compound; system; functional; remark; mean initial-state Al 2p binding-energy shift (relative to the mean line inside the amorphous Al2O3) [eV]; lowest initial-state Al 2p binding-energy shift (relative to the mean line inside the amorphous Al2O3) [eV]; highest initial-state Al 2p binding-energy shift (relative to the mean line inside the amorphous Al2O3) [eV]
Al2O3 on In0.5Ga0.5As(110); model's 18 Al atoms bonded to five O in the amorphous Al2O3 in a stack; PBEsol on HSE06 geometries; "atoms' shifts narrowly missed their lab check; one small model of the interface; the alloy is an ordered stand-in; the frozen core made Al's shifts 12% off in test molecules"; 0.03; -0.31; 0.26